Computed values

| Formula | Space group | Case | Functional | Result |
|---|---|---|---|---|
| Rb4VS4 | P-43m | neutral vanadium vacancy (Vac_V), periodic cell with 36 atoms | DFT (PBE) | D(E) averaged from about 0.4 eV below to about 0.4 eV above E_F 0.214 states/eV per atom; spin polarization P close to the Fermi level -45.01 %; M_tot per cell 0.999 μB; highest spin moment of any atom 0.126 μB |
| NiSi2 | Fm-3m | In substituting for Si, 1 in 16 | DFT (PBE) | D(E) averaged from about 0.4 eV below to about 0.4 eV above E_F 0.286 states/eV per atom |
| MoCoAl10 | R-3 | Zn substituting for Al (next to 9 Al and 3 Co), 10% Zn | DFT (LDA) | D(E) averaged from about 0.4 eV below to about 0.4 eV above E_F 0.364 states/eV per atom |
| In2Ga2AsSb3 | R3m | neutral As-on-In antisite (site 2 of 2), 32-atom cell | DFT (r2SCAN) | D(E) averaged from about 0.4 eV below to about 0.4 eV above E_F 0.104 states/eV per atom |